hexagonal BaYSi4N7 [P6_3mc] / DFT-r2SCAN / electron effective mass for density of states calculations 0.50 mₑ / CB effective density of states at 300 K 8.9e+18 cm^-3 / energy separation between the two lowest conduction bands 0.11 eV / effective mass of holes 2.0 mₑ / density-of-states mass m_d* for holes 5.3 mₑ / effective density of states at the valence band edge at 300 K 3.1e+20 cm^-3